Computed values

Compound; Symmetry; Case; Method; Quadrupole coupling constant CQ(²⁷Al) [MHz]; ∫(ρ↑ − ρ↓) dV over the atom's Voronoi cell [electrons]
4H-SiC; P63mc; Al on Si's site next to Cl on C's site, 4H polytype, charge -1, spin 1/2, on the hexagonal site of C and the quasi-cubic site of Si, about C1 symmetry, nucleus: Al with 3 C at 1.92 to 1.93 Å and 1 Cl at 2.25 Å, part of the defect, 3.8 Å from the atom with the most spin; r2SCAN on HSE06 geometries; 24.4; 0.000